First-principles data

Ca2NiN2 (C2/m, monoclinic) | PBEsol+DMFT | largest paramagnetic-state d-shell local moment at long times: 0.052 μB | largest instantaneous d-electron local moment: 1.042 μB